Relaxed structures from a DFT study of Mn on Ga's site next to interstitial Be in GaN (P63mc)

They can include metastable forms, forms that only their symmetry keeps from distorting, and reference structures, such as a clean host or a free molecule. Many lattices were held, and may come from another functional. Learned potentials proposed many of the starting structures, and made any amorphous part.

A supercell with the defect (1 Be, 35 Ga, 1 Mn and 36 N atoms, charge +1, net moment 5 μB), relaxed in r2SCAN:
73
Lattice="-7.9599 2.7574 5.1846 7.9599 -2.7574 5.1846 4.7759 8.2721 5.1846" pbc="T T T"
N 0.005 1.869 2.001
Ga -1.584 0.923 2.614
Ga 1.595 0.924 2.638
N 6.528 -1.925 4.537
N 4.801 0.908 4.534
N -3.214 3.657 4.54
N 3.197 3.702 4.546
N -1.54 0.914 4.551
N 1.621 0.94 4.584
N -0.025 3.684 4.56
Ga 4.819 -0.924 5.18
Ga -3.139 1.817 5.175
Ga 0.02 1.847 5.18
Ga 3.216 1.851 5.185
Ga 6.339 1.902 5.189
Ga -1.625 4.599 5.185
Ga 1.571 4.566 5.193
Ga 4.772 4.671 5.173
Ga 3.01 7.251 5.292
N 4.814 -0.919 7.109
N -3.184 1.837 7.144
N 3.207 1.846 7.137
N -0.001 1.854 7.128
N 6.361 1.857 7.137
N -4.796 4.586 7.123
N -1.608 4.603 7.134
N 1.586 4.591 7.139
N 4.761 4.626 7.122
N 7.958 4.597 7.14
N -0.009 7.332 7.128
N 3.16 7.344 7.188
N 6.369 7.353 7.325
Ga -1.598 0.928 7.708
Ga 1.614 0.94 7.698
Ga 4.788 0.914 7.773
Ga 7.949 0.959 7.81
Ga -3.192 3.68 7.763
Ga -0.014 3.691 7.765
Ga 3.183 3.685 7.773
Ga 6.354 3.697 7.766
Ga 9.544 3.675 7.766
Ga -4.789 6.426 7.777
Ga -1.6 6.438 7.778
Ga 1.562 6.417 7.811
Ga 4.773 6.437 7.826
Ga 7.974 6.42 7.822
Ga 0.032 9.176 7.75
N 1.429 0.901 9.69
N 3.159 3.632 9.726
N 9.479 3.638 9.718
N 6.333 3.672 9.716
N -0.025 3.77 9.72
N 1.612 6.406 9.743
N -1.611 6.492 9.728
N 0.176 9.098 9.652
N -3.247 9.35 9.689
N 4.778 6.414 9.772
N 8.018 6.413 9.765
Ga 3.139 1.791 10.356
Ga 1.609 4.602 10.38
Ga 4.748 4.568 10.369
Ga 7.911 4.573 10.376
Ga 0.031 7.335 10.369
Ga 6.394 7.348 10.35
Ga 3.187 7.35 10.359
Ga 0.005 2.047 10.475
Mn -1.347 9.972 10.542
N 1.588 4.593 12.328
N 4.761 4.58 12.323
N 6.383 7.349 12.315
N 3.171 7.356 12.309
Ga 4.77 6.415 12.879
Be 4.833 8.247 14.75

A supercell with the defect (1 Be, 35 Ga, 1 Mn and 36 N atoms, charge +1, net moment 5 μB), relaxed in HSE06:
73
Lattice="-7.9599 2.7574 5.1846 7.9599 -2.7574 5.1846 4.7759 8.2721 5.1846" pbc="T T T"
N 0.005 1.868 2
Ga -1.585 0.922 2.612
Ga 1.596 0.923 2.639
N 6.527 -1.924 4.536
N -1.539 0.913 4.55
N 4.8 0.911 4.535
N -3.214 3.657 4.542
N 3.196 3.702 4.546
N 1.62 0.941 4.586
N -0.024 3.684 4.559
Ga 4.812 -0.92 5.183
Ga -3.138 1.814 5.172
Ga 0.018 1.847 5.178
Ga 3.213 1.852 5.185
Ga 6.341 1.902 5.189
Ga -1.623 4.598 5.184
Ga 1.571 4.567 5.192
Ga 4.77 4.664 5.173
Ga 3.011 7.254 5.291
N 4.813 -0.918 7.111
N -3.184 1.836 7.145
N 3.205 1.847 7.138
N -0.003 1.853 7.127
N 6.361 1.856 7.138
N -4.795 4.586 7.123
N -1.607 4.601 7.136
N 1.586 4.589 7.139
N 4.763 4.627 7.123
N 7.959 4.597 7.142
N -0.009 7.331 7.13
N 3.159 7.343 7.187
N 6.373 7.353 7.336
Ga -1.598 0.927 7.703
Ga 1.611 0.94 7.694
Ga 4.787 0.916 7.773
Ga 7.95 0.957 7.809
Ga -3.191 3.679 7.762
Ga -0.013 3.689 7.766
Ga 3.183 3.686 7.772
Ga 6.356 3.696 7.766
Ga 9.544 3.674 7.767
Ga -4.788 6.426 7.775
Ga -1.599 6.438 7.778
Ga 1.562 6.416 7.811
Ga 4.775 6.438 7.826
Ga 7.975 6.42 7.827
Ga 0.033 9.174 7.753
N 1.424 0.909 9.687
N 3.161 3.636 9.727
N 9.482 3.64 9.721
N 6.335 3.672 9.719
N -0.024 3.766 9.723
N 1.613 6.403 9.743
N -1.611 6.492 9.73
N 0.183 9.092 9.653
N -3.255 9.352 9.686
N 4.777 6.414 9.773
N 8.017 6.413 9.769
Ga 6.391 7.349 10.35
Ga 3.143 1.797 10.356
Ga 1.609 4.601 10.38
Ga 4.751 4.569 10.369
Ga 7.913 4.572 10.377
Ga 0.034 7.334 10.368
Ga 3.186 7.349 10.357
Ga 0.003 2.045 10.475
Mn -1.352 9.975 10.537
N 1.588 4.592 12.329
N 4.763 4.581 12.324
N 6.383 7.35 12.316
N 3.17 7.355 12.307
Ga 4.769 6.416 12.876
Be 4.827 8.251 14.739

A supercell with the defect (1 Be, 35 Ga, 1 Mn and 36 N atoms, charge +1, net moment 5 μB), relaxed in PBEsol:
73
Lattice="-7.9599 2.7574 5.1846 7.9599 -2.7574 5.1846 4.7759 8.2721 5.1846" pbc="T T T"
N 0.004 1.868 2.001
Ga -1.586 0.923 2.613
Ga 1.596 0.924 2.633
N 6.527 -1.924 4.538
N 4.801 0.908 4.535
N -3.211 3.659 4.54
N 3.198 3.702 4.547
N -1.547 0.915 4.551
N 1.619 0.939 4.58
N -0.023 3.684 4.56
Ga 4.816 -0.925 5.181
Ga -3.147 1.819 5.177
Ga 0.017 1.846 5.178
Ga 3.214 1.85 5.184
Ga 6.34 1.9 5.19
Ga -1.623 4.598 5.186
Ga 1.573 4.566 5.194
Ga 4.777 4.667 5.176
Ga 3.014 7.249 5.292
N 4.81 -0.92 7.112
N -3.182 1.837 7.145
N 3.206 1.846 7.136
N -0.001 1.854 7.127
N 6.361 1.856 7.137
N -4.794 4.587 7.125
N -1.607 4.602 7.135
N 1.587 4.591 7.14
N 4.762 4.624 7.124
N 7.958 4.595 7.142
N -0.009 7.335 7.13
N 3.16 7.343 7.188
N 6.368 7.354 7.307
Ga -1.596 0.927 7.708
Ga 1.614 0.94 7.697
Ga 4.788 0.915 7.774
Ga 7.95 0.959 7.81
Ga -3.191 3.68 7.765
Ga -0.013 3.69 7.766
Ga 3.182 3.684 7.774
Ga 6.355 3.696 7.768
Ga 9.545 3.674 7.767
Ga -4.787 6.427 7.778
Ga -1.599 6.438 7.778
Ga 1.561 6.418 7.812
Ga 4.774 6.436 7.821
Ga 7.974 6.421 7.814
Ga 0.028 9.178 7.755
N 1.44 0.899 9.693
N 3.16 3.633 9.727
N 9.481 3.639 9.719
N 6.335 3.672 9.718
N -0.023 3.768 9.72
N 1.608 6.411 9.744
N -1.611 6.488 9.727
N 0.155 9.11 9.661
N -3.237 9.342 9.693
N 4.777 6.415 9.768
N 8.016 6.414 9.76
Ga 6.392 7.348 10.349
Ga 3.144 1.79 10.359
Ga 1.609 4.604 10.381
Ga 4.749 4.569 10.368
Ga 7.913 4.575 10.377
Ga 0.024 7.34 10.372
Ga 3.186 7.351 10.358
Ga 0.007 2.045 10.476
Mn -1.357 9.981 10.542
N 1.589 4.593 12.328
N 4.763 4.58 12.322
N 6.381 7.35 12.313
N 3.171 7.354 12.309
Ga 4.771 6.415 12.88
Be 4.838 8.245 14.741

A supercell with the defect (1 Be, 35 Ga, 1 Mn and 36 N atoms, charge +1, net moment 5 μB), relaxed in RPBE:
73
Lattice="-7.9599 2.7574 5.1846 7.9599 -2.7574 5.1846 4.7759 8.2721 5.1846" pbc="T T T"
N 0.004 1.869 2.004
Ga -1.586 0.923 2.613
Ga 1.595 0.925 2.635
N 6.528 -1.925 4.539
N 4.802 0.907 4.533
N -3.213 3.657 4.54
N 3.2 3.703 4.547
N -1.543 0.915 4.552
N 1.622 0.94 4.582
N -0.025 3.684 4.561
Ga 4.822 -0.927 5.177
Ga -3.144 1.819 5.178
Ga 0.019 1.846 5.179
Ga 3.218 1.851 5.184
Ga 6.338 1.903 5.189
Ga -1.625 4.599 5.185
Ga 1.573 4.564 5.194
Ga 4.776 4.674 5.174
Ga 3.01 7.248 5.294
N 4.813 -0.919 7.108
N -3.184 1.837 7.146
N 3.208 1.846 7.137
N 0 1.854 7.13
N 6.361 1.857 7.137
N -4.795 4.587 7.123
N -1.608 4.602 7.134
N 1.587 4.591 7.14
N 4.76 4.625 7.122
N 7.957 4.596 7.141
N -0.01 7.333 7.128
N 3.159 7.344 7.191
N 6.366 7.355 7.314
Ga -1.596 0.927 7.71
Ga 1.614 0.938 7.698
Ga 0.029 9.178 7.748
Ga 4.789 0.913 7.773
Ga 7.949 0.961 7.811
Ga -3.192 3.681 7.763
Ga -0.014 3.69 7.765
Ga 3.182 3.684 7.773
Ga 6.353 3.698 7.766
Ga 9.545 3.674 7.766
Ga -4.788 6.425 7.778
Ga -1.6 6.438 7.778
Ga 1.56 6.417 7.814
Ga 4.771 6.436 7.823
Ga 7.973 6.421 7.815
N 1.436 0.896 9.694
N 3.159 3.629 9.726
N 9.478 3.637 9.716
N 6.332 3.672 9.716
N -0.024 3.772 9.718
N 1.61 6.409 9.745
N -1.612 6.492 9.727
N 0.163 9.106 9.653
N -3.236 9.347 9.694
N 4.778 6.413 9.771
N 8.019 6.413 9.761
Ga 6.395 7.348 10.347
Ga 3.139 1.785 10.357
Ga 1.61 4.602 10.381
Ga 4.746 4.567 10.369
Ga 7.91 4.573 10.375
Ga 0.025 7.34 10.372
Ga 3.187 7.351 10.359
Ga 0.007 2.05 10.479
Mn -1.35 9.977 10.544
N 1.588 4.592 12.329
N 4.762 4.579 12.323
N 6.382 7.349 12.312
N 3.171 7.354 12.31
Ga 4.772 6.415 12.88
Be 4.836 8.246 14.743
